Simulation summary

| Formula | Space group | Case | Method | Total magnetization of the cell [μB] | Maximum site-projected spin moment [μB] |
|---|---|---|---|---|---|
| CaCsHF2 | P4/mmm | Bi-on-Ca substitution, 1-in-6 replacement | BEEF-vdW | 0.999 | 0.440 |